DFT results

Within DFT (r2SCAN), an O atom (bonded to 2 In and 2 Zn; 3.82 Å from the defect) at interstitial H (charge +1; as a hydroxyl; nearest metals Zn at 2.3 Å, Zn at 2.4 Å, In at 2.7 Å, In at 2.8 Å and Ga at 2.9 Å) in amorphous 4:2:3 indium-gallium-zinc oxide (remark: not checked against measurements; a learned potential made the glass; the structure isn't a minimum in HSE06; includes a lasting rearrangement of the glass; without the cell's charged background, about 0.2 eV higher per unit of positive charge; with the core hole its sign may differ) is found to have an initial-state oxygen 1s core-electron binding energy minus its mean value in the film without defects of 0.29 eV and an initial-state contribution to the O 1s binding energy shift, referenced to the same atom with no defect present of -0.02 eV.
Within r2SCAN with a full core hole, an O atom (neighbours Zn at 1.92 Å (which has 4 O), In at 2.23 Å (6 O), In at 2.24 Å (5 O), In at 2.38 Å (6 O)) in amorphous indium zinc oxide with an atomic In:Zn ratio of 1:3 (defect-free, quenched sample 2, 1 eV broadening, energy scale calibrated to ZnO's measured peak) (remark: such values missed their lab check; a learned potential made the glass) is found to have an oxygen K-edge photoabsorption onset (defined by σ reaching 0.25 Mb) of 531.58 eV, an E_centroid (O K-edge XAS, 528–548 eV) of 538.06 eV, a position of the 1st of 2 absorption peaks at the O K edge of 533.2 eV and a position of the 2nd of 2 oxygen K-edge absorption peaks of 538.0 eV.
Within r2SCAN+rVV10, C incorporated on the Mo sublattice in 3R-MoS2 (R3m) is found to have a QTAIM charge of the C atom with the defect in the 0 charge state of -0.28 e, a QTAIM charge of the C atom with the defect in the -1 charge state of -0.27 e and a QTAIM charge of the C atom with the defect in the -2 charge state of -0.27 e.
the elementary reaction Si2H6* → SiH3SiH2* + H* on the Si-terminated (111) surface of C54-phase TiSi2 at a preadsorbed Cl coverage of 10.3 nm⁻² (1.36 nm² cell) was studied in rev-vdW-DF2 (remark: this method missed its lab check on clean surfaces' barriers; the layer has a lower arrangement that the search missed; the barrier may be too high, as the path starts above the reactants' lowest state; the surface itself rearranges; counts from the reactant's rearranged layer; the top may be too high, as its layer is in a higher form than the reactant's; may include a further rebuilding of the surface; it binds differently on the clean surface), where its transition-state energy relative to that on the clean surface, both referenced to the gas phase equals 1.73 eV.
The reaction O-H* + SiMe3(NEt2) → O-SiMe3* + HNEt2 (SiMe3(NEt2) = (diethylamino)trimethylsilane) on amorphous Al2O3 with 7.2 OH/nm² (1.11 nm² cell) was studied in HSE06-D3(BJ)//r2SCAN+rVV10 (remark: r2SCAN+rVV10 missed its lab check on barriers; one patch of a glass that a learned potential made; the slab has a lower form), where its energy barrier with respect to the adsorbed state equals 0.98 eV and its transition-state energy relative to the separated reactants equals -0.21 eV.
The reaction [C2H3O2]* + Mo(C6H6)2 → [C2H3O2]Mo(C6H6)* + C6H6 at a full inhibitor layer of acetic acid (bound by AcOH + OH* → C2H3O2* + H2O; 3.4 per nm²) on amorphous SiO2 with 4.1 OH/nm² (1.45 nm² cell) was studied in optB88-vdW//r2SCAN+rVV10 (remark: not checked against measurements; from a constrained structure, not a true saddle; one patch of a glass that a learned potential made; the slab has a lower form), where its energy barrier with respect to the adsorbed state equals 1.86 eV.
the aqueous oxidation of the Ge-Si bond of Ge(SiH3)2F-SiH3 (a cluster model of SiGe) by HO2⁻ (3 further explicit waters, etchant at 1 mol/L, an alternative to the lowest path found, multistep oxidation) was studied in ωB97M-V/C-PCM//B3LYP-D4 (remark: this method missed its lab check; rough, as a constrained structure stands in for a saddle; ωB97M-V's barriers for Ge and SiGe are far above those from measured etch rates), where its overall free-energy barrier ΔG‡ (25 °C, largest climb from the reactants or any earlier minimum) equals 35.9 kJ mol⁻¹.
Within PBE0-D3(BJ) on r2SCAN+rVV10 geometries, one Kr atom in Si3N4 (amorphous) (remark: not checked against measurements; a learned potential made the glass; in some cells a lower path may be missing) is found to have a median permeation barrier over 5 cells (highest point on the lowest-barrier path through the glass, relative to the free gas) of 8.39 eV and a 5-cell median of the bottleneck energy on the easiest diffusion path through the glass, relative to the most stable site of 6.86 eV.
Within PBE0-D3(BJ)/SMD//B3LYP-D4, the aqueous cleavage of the Hf-O bond of Hf(OH)3-OY(OH)2(H2O) (a cluster model of doped or mixed HfO2) by acid hydrolysis with H3O⁺ (3 further explicit waters, etchant at 1 mol/L, hydrolysis) (remark: this method missed its lab check; includes the metal's uptake of water; the metal may hold too few waters; forms with a further bridge, which can be much lower, were left out) is found to have a complexation free energy at 25 °C (reactant complex minus separated reactants) of -121.8 kJ mol⁻¹ and a Gibbs energy of the transition state relative to the separated reactants (Hf-O breaks and H transfer, 25 °C) of -83.6 kJ/mol.
MoCl5 adsorbed on a full inhibitor layer of 1,3-dimethylimidazol-2-ylidene (bound by IMe → C5H7N2* + ½ H2; 2.6 per nm²) on clean (110) facet of Mo (1.54 nm² cell) was studied in rev-vdW-DF2//r2SCAN+rVV10 (remark: not checked against measurements), where its adsorption energy of the intact molecule, negative when bound equals -2.76 eV.
Within HSE06 on r2SCAN geometries, InGaZnO4 in the R3m structure with 25% Al occupancy of the Zn positions (dopant density 3.1×10²¹ cm⁻³) (crystal with Ga and Zn in separate layers, periodic array of neutral dopants, at the undoped r2SCAN lattice, no spin-orbit coupling) (remark: not checked against measurements) is found to have a root-mean-square matrix element for electron scattering by dopants, multiplied by the cell volume, at wavevector transfer 1.12 Å⁻¹ and 2.69 eV from the band edge of 3 eV Å³.
An O atom (bonded to 1 In, 1 Ga and 1 Zn; 3.21 Å from the defect) at an O vacancy holding two H (charge +2; as one H on metal and a hydroxyl; the missing O was bonded to 2 In and 2 Zn; nearest metals In at 1.9 Å, In at 2.1 Å, Zn at 2.4 Å, Zn at 3.1 Å and Ga at 3.6 Å) in low-density amorphous structure of InGaZnO4 at 5.53 grams per cubic centimetre was studied in HSE06 on r2SCAN geometries (remark: such values missed their lab check; a learned potential made the glass; the sign means little, as η is near 1), where its nuclear quadrupole coupling constant C_Q of ¹⁷O equals -3.87 MHz.
Within DFT (r2SCAN), fcc-Rh(111)/rs-TiN(111)/fcc-Rh(111) with an N-terminated, 3-atomic-layer TiN film (listed from the bottom up, matched at 9:7:9 surface cells, strained by up to 1.2%, each crystal's close-packed rows turned from the last one's by 19° then 19°, the two leads aligned) (remark: an idealized interface) is found to have an interlayer gap between the lower Rh and the TiN of 1.70 Å, a minimum Rh-N distance at the interface between the lower Rh and the TiN of 1.96 Å and a minimum Rh-Ti distance at the interface between the lower Rh and the TiN of 2.80 Å.
Within hybrid DFT (HSE06), Ge_i diffusion in C (Fd-3m) (path: the lowest for long-range travel, charge 0) (remark: a change of spin could lower the barrier; the same calculation in r2SCAN missed its lab check) is found to have a lowest principal value of the migration dipole tensor, P_saddle − ⟨P_ground⟩ with the ground state averaged over its orientations (positive when it dilates the lattice) of -41.2 eV, an intermediate principal component of the activation elastic dipole, saddle point minus orientation-averaged ground state (positive if it expands the crystal) of 13.9 eV and a max. principal value of the migration dipole tensor, transition state minus orientational average of the ground state (> 0 for expansion) of 37.3 eV.
Within DFT (LDA), zinc blende GaN (stress-free) (remark: not checked against measurements) is found to have a ΔE relative to wurtzite of 10.8 meV per formula unit.
Mo in place of one Ir atom 1.8 Å below the Ir(100) surface was studied in BEEF-vdW on rescaled rev-vdW-DF2 geometries (remark: the same calculation in rev-vdW-DF2 missed its lab check on pure metals; the real surface reconstructs, unlike this one), where its E_sub (Mo replacing Ir, solid Mo and Ir as references) equals -1.36 eV and its energy change on moving the impurity to this site from an equivalent site 3.8 Å below the surface equals -0.43 eV.
A Ru atom (in C7H9Ru; bonded to 5 C, and to 3 O and Hf of the surface) of the adsorbed product of the step O-H* + Ru(EtCp)2 → O-Ru(EtCp)* + EtCpH on hydroxylated monoclinic HfO2(-111), with 2.3 terminal OH and 2.3 bridging OH per nm² (coverage 0.76 per nm²) was studied in HSE06 ΔSCF on r2SCAN+rVV10 geometries (remark: not checked against measurements; the product may have lower forms; less sure for a transition metal in a compound), where its core-level Ru 3d5/2 binding-energy shift (relative to Ru bonded to 10 C in gaseous Ru(EtCp)2) equals 0.38 eV.
Within PBE0-D3(BJ), the gas-phase reaction Si(NEt2)4 + H2S → Si(NEt2)3(SH) + HNEt2 (remark: not checked against measurements; the barrier from the reactants' complex may be much higher) is found to have a ΔH‡ (298 K), one step, relative to separated reactants of 164.6 kJ mol⁻¹ and an entropy change from separated reactants to the transition state of one step (298 K, 1 bar) of -179 J/(mol K).
Within scalar-relativistic ωB97M-V, an isolated pair of neutral Xe and Tl atoms (lowest electronic state found, head-on collision, by centre-of-mass energy) (remark: not checked against measurements; lacks spin-orbit coupling, which matters here) is found to have an internuclear separation at closest approach for E = 1 eV of 2.682 Å, an internuclear separation at closest approach for E = 3 eV of 2.363 Å, an internuclear separation at closest approach for E = 10 eV of 1.992 Å, an internuclear separation at closest approach for E = 30 eV of 1.660 Å and an internuclear separation at closest approach for E = 100 eV of 1.325 Å.
Within LAK, YGe3 (Cmcm) (r2SCAN structure, axes c < a < b) is found to have a Sharvin conductance per unit area through the (111) plane of 0.518 ×10¹⁵ S/m².
Within DFT (r2SCAN), the Σ51 (551)[1-10] symmetric tilt grain boundary in CsCl-type IrAl is found to have a largest cavity radius, center to nearest nucleus of 2.23 Å.
Within r2SCAN+rVV10, bis(ethylcyclopentadienyl)ruthenium adsorbed on a full inhibitor layer of trimethoxy(propyl)silane (bound by Si(nPr)(OMe)3 + H* → SiC5H13O2* + CH4O; 2.3 per nm²) on hydroxylated monoclinic ZrO2(-111), with 4.5 bridging OH per nm² (1.33 nm² cell) (remark: not checked against measurements; includes a rearrangement of the surface) is found to have an adsorption energy of the intact molecule, negative when bound of -0.69 eV.
Slip by 1/2[1-1-1] on (110) in In (I4/mmm) was studied in RPBE on r2SCAN geometries (remark: not checked against measurements), where its γus (normal relaxation only) equals 106 mJ/m².
W(110) with adsorbed N2O was studied in r2SCAN+rVV10//rev-vdW-DF2 (remark: the same calculation in rev-vdW-DF2 missed its lab check; some starts fell apart, so it may be short-lived), where its binding energy to the surface (negative if bound) equals -0.77 eV and its formation energy w.r.t. NH3(g) + H2O(g) + H2(g) equals 4.11 eV.